Simulation summary

Ba2Pt3AuGa4 in P-4m2 | r²SCAN | formation energy from the elements -0.81 eV per atom
Am₂Ti₃O₈ in C2/m | HSE | theoretical direct gap Eg^dir 0.29 eV